Simulation summary

## Ba3HfMn2O9 (P3m1)
TASK results
net magnetic moment μ: 0.00 Bohr magnetons per atom